Computed values

Within PBEsol, Mn at the Σ5(001) twist GB in fcc Rh (solute coverage of 1.38 nm⁻²) (remark: the same calculation in r2SCAN missed its lab check; the functionals disagree on the sign) is found to have an impurity segregation energy at its preferred segregation site, relative to its preferred site in bulk rhodium (negative if bound) of 0.04 eV.